Crystal	Symmetry	Case	Theory	Remark	Formation energy [eV atom⁻¹]	lab value
Sn<sub>3</sub>Ge<sub>2</sub>Si	P3m1, No. 156	-	DFT-PBEsol	-	0.12	-
ordered Ga<sub>0.2</sub>Al<sub>0.8</sub>As	R3m, No. 160	-	DFT-PBE	-	-0.46	-
FeSi-type RuSi	-	-	PET-OMat-S (machine-learned potential)	-	-0.62	RuSi (phase not stated): formation enthalpy = -84.098 kJ/mol, or -0.43581 eV/atom
GeCSi<sub>6</sub>	Cm, No. 8	-	DFT-PBE	-	0.17	-
Ge2SiC	Pmn21	-	DFT (LDA)	doubtful: it includes the strain energy of another functional's geometry	0.26	-
VPtNi	Pmmm	-	MACE-MPA-0 (machine-learned potential)	-	-0.39	-
Ag<sub>2</sub>Bi<sub>2</sub>TeSCl<sub>4</sub>	Amm2, No. 38	-	DFT (LDA)	doubtful: it includes the strain energy of another functional's geometry	-0.67	-
GeP<sub>3</sub>	R-3m, No. 166	-	PET-MAD-S 1.6 (machine-learned potential)	-	0.04	-
Si<sub>6</sub>SnC<sub>5</sub>	P31m, No. 157	-	PBEsol+D3(BJ)	-	0.25	-
Ba<sub>2</sub>BiNbO<sub>6</sub> (barium bismuth niobium oxide)	I4/m, No. 87	-	optB88-vdW	-	-2.85	-
Ca2Al7GaO14	P1	-	DFT-PBE	-	-2.91	-
Hf2Zr2P4ICl3	-	sheet	DFT-PBEsol	-	-1.05	-
LuOs2	P63/mmc	-	DFT-r2SCAN	-	-0.43	-
ordered GeTe<sub>0.25</sub>Se<sub>0.75</sub>	R3m, No. 160	-	DFT (LDA)	-	-0.16	-
ordered Ge<sub>0.5</sub>Si<sub>0.5</sub>O<sub>2</sub>	C2, No. 5	-	DFT-PBE	doubtful: it includes the strain energy of another functional's geometry	-2.12	-
ordered Ge<sub>0.125</sub>Si<sub>0.875</sub>	Cmm2, No. 35	-	DFT-PBEsol	doubtful: it includes the strain energy of another functional's geometry	0.12	-
PbO (lead oxide)	P4/nmm, No. 129	2D slab, 1-layer	DFT (LDA)	doubtful: it includes the strain energy of another functional's geometry	-1.26	-
Zn4Pb3GeO8	-	sheet	DFT-PBE	-	-1.04	-
SrZnNF	P4/nmm, No. 129	-	PET-MAD-S 1.6 (machine-learned potential)	-	-1.79	-
AlAuGa4In2Sb8	Cm, no. 8	-	DFT-PBE	-	-0.10	-
wurtzite AlN	P6<sub>3</sub>mc, No. 186	-	DFT (LDA)	doubtful: it includes the strain energy of another functional's geometry	-1.74	formation enthalpy = -318.4 kJ/mol (wurtzite, 300 K)
ScInO<sub>3</sub> (scandium indium oxide)	R-3, No. 148	-	SevenNet-l3i5 (machine-learned potential)	-	-2.53	-
ordered Si<sub>0.5</sub>Sn<sub>0.25</sub>Ge<sub>0.25</sub>	P31m, No. 157	-	DFT-r2SCAN	-	0.09	-
Te<sub>5</sub>Se	C2, No. 5	-	DFT (LDA)	-	0.00	-
ordered GaP<sub>0.25</sub>As<sub>0.5</sub>Sb<sub>0.25</sub>	Cm, No. 8	-	DFT-PBE	-	-0.29	-
YScAl<sub>2</sub>N<sub>4</sub> (yttrium scandium aluminum nitride)	I-4m2, No. 119	-	RPBE	doubtful: it includes the strain energy of another functional's geometry	-1.32	-
Fe<sub>5</sub>Co<sub>4</sub>Pt intermetallic	P4/mmm, No. 123	-	LAK	doubtful: it includes the strain energy of another functional's geometry	-0.21	-
PbSiO<sub>3</sub>	Pm-3m, No. 221	-	SevenNet-0 (machine-learned potential)	-	-1.80	PbSiO3 (alamosite, P2/c): formation enthalpy = -273.83 kcal/mol, or -2.3749 eV/atom
Zn4S3Se	Amm2	-	RPBE	doubtful: it includes the strain energy of another functional's geometry	-0.74	-
ordered Hf<sub>0.5</sub>Ti<sub>0.5</sub>S<sub>3</sub>	Pm, No. 6	2D slab, 1-layer	PET-MAD-S 1.6 (machine-learned potential)	doubtful: it includes the strain energy of another functional's geometry	-1.26	-
ScVTe10	Amm2	sheet, 1 layer	PBE+D3(BJ)	-	-0.18	-
ordered SbTa<sub>0.5</sub>Nb<sub>0.5</sub>S<sub>4</sub>	-	2D slab	r²SCAN+D3(BJ)-ATM	-	-0.73	-